- cleavage of the AlH–acac bond of adsorbed AlH(acac) on the Al-terminated (100) surface of NiAl, acac: acetylacetonate: harmonic transition-state theory on RPBE//rev-vdW-DF2 log10 of the forward rate constant in s⁻¹ (200 °C) 6.0, log10 of the forward rate constant in s⁻¹ (300 °C) 7.3, log10 of the forward rate constant in s⁻¹ (400 °C) 8.2, log10 of the backward rate constant in s⁻¹ (300 °C, per site at unit coverages) 4.6
- reaction TiCpCl3* → Ti(cyclo[CCHCHCHCH])Cl3* + H* on Si-terminated C54-TiSi2(111) precovered with 3.7 N(CH3)2 per nm², periodic surface cell of 1.36 square nanometres: harmonic transition-state theory on RPBE//rev-vdW-DF2 (remark: the layer rearranges into a higher form than its reference, and a lower one may exist; may be too fast, as any rise to the separated fragments isn't counted; the reactant is unbound in this method, so this means little) log10 of the forward rate constant in s⁻¹ (200 °C) -23.9, log10 of the forward rate constant in s⁻¹ (300 °C) -17.6, log10 of the forward rate constant in s⁻¹ (400 °C) -13.2
- surface reaction Hf(NH)Br_ads → HfBr_ads + NH_ads at the Hf/N-terminated (100) surface of HfN: harmonic transition-state theory on r2SCAN+rVV10//rev-vdW-DF2 (remark: the same calculation in rev-vdW-DF2 missed its lab check on barriers) log10 of the forward rate constant in s⁻¹ (200 °C) -16.5, log10 of the forward rate constant in s⁻¹ (300 °C) -11.3, log10 of the forward rate constant in s⁻¹ (400 °C) -7.6, log10 of the backward rate constant in s⁻¹ (300 °C, per site at unit coverages) 8.4
- reaction Ru(cymene)(chd)* → Ru(cyclo[C(CH(CH2)(CH3))CHCHC(CH3)CHCH])(chd)* + H* on Ru(10-15) precovered with 0.6 cymene per nm², 1.69 nm² cell, chd: 1,3-cyclohexadiene, cymene: p-cymene: harmonic transition-state theory on r2SCAN+rVV10//rev-vdW-DF2 (remark: the same calculation in rev-vdW-DF2 missed its lab check on clean surfaces' barriers; an adsorbate's ring lies on the surface, and has nearly left its metal; it may split as it lands; the search may have missed a lower arrangement of the layer; may be too fast, as any rise to the separated fragments isn't counted) log10 of the forward rate constant in s⁻¹ (200 °C) 7.2, log10 of the forward rate constant in s⁻¹ (300 °C) 8.2, log10 of the forward rate constant in s⁻¹ (400 °C) 8.9
- SiClI3* → SiI3* + Cl* on the Si-terminated (10-11) surface of hexagonal MoSi2: harmonic transition-state theory on r2SCAN+rVV10//rev-vdW-DF2 (remark: the same calculation in rev-vdW-DF2 missed its lab check on barriers; the surface itself rearranges) log10 of the forward rate constant in s⁻¹ (200 °C) 2.0, log10 of the forward rate constant in s⁻¹ (300 °C) 3.9, log10 of the forward rate constant in s⁻¹ (400 °C) 5.3, log10 of the reaction probability per collision from the gas (300 °C) -7.6
- reaction HfCpCl3* + SiI3* → HfCpCl2* + SiClI3* on Si-terminated HfSi(210) (axes b < c < a): harmonic transition-state theory on optB88-vdW//rev-vdW-DF2 (remark: the same calculation in rev-vdW-DF2 missed its lab check on barriers; an adsorbate has partly split; the barrier may be too low, as DFT didn't follow the whole path) log10 of the forward rate constant in s⁻¹ (200 °C, per site at unit coverages) -5.6, log10 of the forward rate constant in s⁻¹ (300 °C, per site at unit coverages) -2.2, log10 of the forward rate constant in s⁻¹ (400 °C, per site at unit coverages) 0.1
- reaction Rh(MeCp)* + O* → Rh* + cyclo[C(CH3)(O)CHCHCHCH]* on Rh(211): harmonic transition-state theory on RPBE//rev-vdW-DF2 (remark: an adsorbate's ring lies on the surface, and has nearly left its metal; the saddle is only one stage's, and another may be higher; a much lower path may exist; DFT didn't follow the whole path) log10 of the forward rate constant in s⁻¹ (200 °C, per site at unit coverages) -11.0, log10 of the forward rate constant in s⁻¹ (300 °C, per site at unit coverages) -6.8, log10 of the forward rate constant in s⁻¹ (400 °C, per site at unit coverages) -3.9
- decomposition of SiH2Cl2* to SiHCl2* + H* over Ni/Si-terminated NiSi(111) in the presence of coadsorbed CO (8.6 nm⁻²), periodic surface cell of 1.16 square nanometres: harmonic transition-state theory on r2SCAN+rVV10//rev-vdW-DF2 (remark: the same calculation in rev-vdW-DF2 missed its lab check on clean surfaces' barriers; the surface itself rearranges; the barrier may be too high, as the path starts above the reactants' lowest state) log10 of the forward rate constant in s⁻¹ (200 °C) -3.3, log10 of the forward rate constant in s⁻¹ (300 °C) -0.7, log10 of the forward rate constant in s⁻¹ (400 °C) 1.2
- TiCl3* → TiCl2* + Cl* on Si/Ti-terminated Ti5Si3(0001): harmonic transition-state theory on RPBE//rev-vdW-DF2 (remark: the program warned about an electronic state) log10 of the forward rate constant in s⁻¹ (200 °C) 8.0, log10 of the forward rate constant in s⁻¹ (300 °C) 8.8, log10 of the forward rate constant in s⁻¹ (400 °C) 9.4, log10 of the backward rate constant in s⁻¹ (300 °C, per site at unit coverages) 5.4
- the reaction CH2C(O)CHC(CH)O* → CH2CCHC(CH)O* + O* on Al/Ru-terminated RuAl(110): harmonic transition-state theory on r2SCAN+rVV10//rev-vdW-DF2 (remark: the same calculation in rev-vdW-DF2 missed its lab check on barriers; the slab's lower magnetic state isn't used) log10 of the forward rate constant in s⁻¹ (200 °C) 5.2, log10 of the forward rate constant in s⁻¹ (300 °C) 6.5, log10 of the forward rate constant in s⁻¹ (400 °C) 7.5, log10 of the backward rate constant in s⁻¹ (300 °C, per site at unit coverages) 2.3
- reaction Co(Me-amd)2* → Co(Me-amd)* + Me-amd* on Si-terminated CoSi2(111) precovered with 8.1 H per nm², 1.49 nm² cell, Me-amd: N,N'-dimethylacetamidinate: harmonic transition-state theory on rev-vdW-DF2 (remark: this method missed its lab check on clean surfaces' barriers; it may split as it lands; the layer has a lower arrangement that the search missed; the saddle has no imaginary mode on a rigid slab; may be too fast, as any rise to the separated fragments isn't counted) log10 of the forward rate constant in s⁻¹ (200 °C) 6.5, log10 of the forward rate constant in s⁻¹ (300 °C) 7.4, log10 of the forward rate constant in s⁻¹ (400 °C) 8.1
- reaction Al(CH3)3* → Al(CH3)2* + CH3* on Al-terminated θ-CuAl2(001) precovered with 2.2 Me-amd per nm², 1.83 nm² cell, Me-amd: N,N'-dimethylacetamidinate: harmonic transition-state theory on optB88-vdW//rev-vdW-DF2 (remark: the same calculation in rev-vdW-DF2 missed its lab check on clean surfaces' barriers; the layer has a lower arrangement that the search missed) log10 of the forward rate constant in s⁻¹ (200 °C) 6.4, log10 of the forward rate constant in s⁻¹ (300 °C) 7.2, log10 of the forward rate constant in s⁻¹ (400 °C) 7.8, log10 of the backward rate constant in s⁻¹ (300 °C, per site at unit coverages) 4.7, log10 of the reaction probability per collision from the gas (300 °C, if the layer doesn't block it) -0.1
- reaction Al(CH3CH(CH2)CH3)I* → AlI* + CH3CH(CH2)CH3* on Al/Cu-terminated η2-CuAl(001) (axes b < c < a): harmonic transition-state theory on RPBE//rev-vdW-DF2 log10 of the forward rate constant in s⁻¹ (200 °C) 4.9, log10 of the forward rate constant in s⁻¹ (300 °C) 6.2, log10 of the forward rate constant in s⁻¹ (400 °C) 7.1, log10 of the backward rate constant in s⁻¹ (300 °C, per site at unit coverages) 6.0
- Cl loss from Si2Cl6* to give SiCl2SiCl3* and Cl* on the Si-terminated (110) facet of Mo3Si already carrying 8.9 Si adatoms per nm², periodic surface cell of 1.35 square nanometres: harmonic transition-state theory on rev-vdW-DF2 (remark: this method missed its lab check on clean surfaces' barriers; the saddle is mainly another motion than the bond's breaking; may be too fast, as any rise to the separated fragments isn't counted) log10 of the forward rate constant in s⁻¹ (200 °C) 6.9, log10 of the forward rate constant in s⁻¹ (300 °C) 7.8, log10 of the forward rate constant in s⁻¹ (400 °C) 8.4, log10 of the reaction probability per collision from the gas (300 °C) -4.4
- SiH2I2* → SiHI2* + H* on Si-precovered Co/Si-terminated CoSi(100) (13.7 Si/nm²), periodic surface cell of 1.17 square nanometres: harmonic transition-state theory on r2SCAN+rVV10//rev-vdW-DF2 (remark: the same calculation in rev-vdW-DF2 missed its lab check on clean surfaces' barriers; the slab's lower magnetic state isn't used) log10 of the forward rate constant in s⁻¹ (200 °C) 8.9, log10 of the forward rate constant in s⁻¹ (300 °C) 9.6, log10 of the forward rate constant in s⁻¹ (400 °C) 10.0, log10 of the backward rate constant in s⁻¹ (300 °C, per site at unit coverages) 0.5, log10 of the reaction probability per collision from the gas (300 °C) -2.2
- surface reaction SiH2I2* → SiH2I* + I* on the (110) face of CsCl-type RuSi with mixed Ru–Si termination and 6.2 preadsorbed CO per nm², periodic surface cell of 0.97 square nanometres: harmonic transition-state theory on rev-vdW-DF2 (remark: this method missed its lab check on clean surfaces' barriers; it may split as it lands; the saddle has no imaginary mode on a rigid slab) log10 of the forward rate constant in s⁻¹ (200 °C) -0.7, log10 of the forward rate constant in s⁻¹ (300 °C) 1.6, log10 of the forward rate constant in s⁻¹ (400 °C) 3.2
- H abstraction from Co(acac)3* by the Co(0001) surface to form Co(CH3C(O)CHC(CH2)O)(acac)2* and H*, acac: acetylacetonate: harmonic transition-state theory on r2SCAN+rVV10//rev-vdW-DF2 (remark: the same calculation in rev-vdW-DF2 missed its lab check on barriers; its magnetic state may differ from rev-vdW-DF2's; close to its periodic image, so may depend on the cell's size; the barrier may be far too high, as the path may not begin at the reactant's lowest pose; it probably has a faster way to split) log10 of the forward rate constant in s⁻¹ (200 °C) 3.2, log10 of the forward rate constant in s⁻¹ (300 °C) 4.8, log10 of the forward rate constant in s⁻¹ (400 °C) 6.0, log10 of the backward rate constant in s⁻¹ (300 °C, per site at unit coverages) 0.1, log10 of the reaction probability per collision from the gas (300 °C) 0.0
- reaction Pt(CH3)3(Cp)* + H* → Pt(CH3)3* + CpH* on Pt(111): harmonic transition-state theory on r2SCAN+rVV10//rev-vdW-DF2 (remark: the same calculation in rev-vdW-DF2 missed its lab check on barriers; only an estimate, as no saddle converged) log10 of the forward rate constant in s⁻¹ (200 °C, per site at unit coverages) 6.6, log10 of the forward rate constant in s⁻¹ (300 °C, per site at unit coverages) 7.9, log10 of the forward rate constant in s⁻¹ (400 °C, per site at unit coverages) 8.8, log10 of the backward rate constant in s⁻¹ (300 °C, per site at unit coverages) -11.1
- reaction Al(MeCp)Cl* → Al(MeCp)* + Cl* on Al-terminated D023-ZrAl3(110): harmonic transition-state theory on RPBE//rev-vdW-DF2 log10 of the forward rate constant in s⁻¹ (200 °C) 12.5, log10 of the forward rate constant in s⁻¹ (300 °C) 12.6, log10 of the forward rate constant in s⁻¹ (400 °C) 12.7, log10 of the backward rate constant in s⁻¹ (300 °C, per site at unit coverages) 10.3
- the reaction SiHCl3* → SiCl3* + H* on Si-terminated tetragonal WSi2(112) precovered with 6.4 Br per nm², 1.24 nm² cell: harmonic transition-state theory on r2SCAN+rVV10//rev-vdW-DF2 (remark: the same calculation in rev-vdW-DF2 missed its lab check on clean surfaces' barriers; the surface itself rearranges; the layer has a lower arrangement that the search missed; the barrier may be too high, as the path starts above the reactants' lowest state; the layer rearranges into a higher form than its reference, and a lower one may exist; may be too fast, as any rise to the separated fragments isn't counted) log10 of the forward rate constant in s⁻¹ (200 °C) -5.2, log10 of the forward rate constant in s⁻¹ (300 °C) -2.2, log10 of the forward rate constant in s⁻¹ (400 °C) -0.1
- the reaction Ir(MeCp)(chd)* → Ir(cyclo[CH2CHCHCHCHCH])(MeCp)* + H* on Ir(211) precovered with 7.7 O per nm², 1.82 nm² cell, chd: 1,3-cyclohexadiene: harmonic transition-state theory on RPBE//rev-vdW-DF2 (remark: an adsorbate's ring lies on the surface, and has nearly left its metal; an adsorbed state may be short-lived; the barrier may be far too high, as the path may not begin at the reactant's lowest pose; may be too fast, as any rise to the separated fragments isn't counted; the reactant is unbound in this method, so this means little) log10 of the forward rate constant in s⁻¹ (200 °C) -11.9, log10 of the forward rate constant in s⁻¹ (300 °C) -7.8, log10 of the forward rate constant in s⁻¹ (400 °C) -4.9
- elementary step CH3CCHC(CH3)O* + * → CH3CCHCCH3* + O* on Ni2Al3(10-11) with Al termination: harmonic transition-state theory on rev-vdW-DF2 (remark: this method missed its lab check on barriers) log10 of the forward rate constant in s⁻¹ (200 °C) 9.6, log10 of the forward rate constant in s⁻¹ (300 °C) 10.2, log10 of the forward rate constant in s⁻¹ (400 °C) 10.7, log10 of the backward rate constant in s⁻¹ (300 °C, per site at unit coverages) -3.8
- loss of one H atom from adsorbed CH3CH(CH3)OH to the Mo(110) surface, leaving CH3C(CH3)OH* and H*, at a C6H6 precoverage of 1.7 per nm², periodic surface cell of 1.75 square nanometres: harmonic transition-state theory on rev-vdW-DF2 (remark: this method missed its lab check on clean surfaces' barriers; may be too fast, as any rise to the separated fragments isn't counted) log10 of the forward rate constant in s⁻¹ (200 °C) 4.5, log10 of the forward rate constant in s⁻¹ (300 °C) 6.0, log10 of the forward rate constant in s⁻¹ (400 °C) 7.0
- decomposition of AlH(CH3)2* to Al(CH3)2* + H* over aluminum-terminated Al3Ti(110) with preadsorbed chlorine (10.0 atoms/nm²), periodic surface cell of 1.4 square nanometres: harmonic transition-state theory on rev-vdW-DF2 (remark: this method missed its lab check on clean surfaces' barriers; the surface itself rearranges; an adsorbed state may be short-lived; the layer has a lower arrangement that the search missed; the barrier may be far too high, as the path may not begin at the reactant's lowest pose; the saddle has no imaginary mode on a rigid slab; may include a further rebuilding of the surface) log10 of the forward rate constant in s⁻¹ (200 °C) 7.8, log10 of the forward rate constant in s⁻¹ (300 °C) 8.5, log10 of the forward rate constant in s⁻¹ (400 °C) 9.1